Computed values

r2SCAN meta-GGA predicts that Hf<sub>4</sub>N<sub>5</sub> (space group I4/m) has an electronic DOS at the Fermi energy of 0.16 per eV per atom.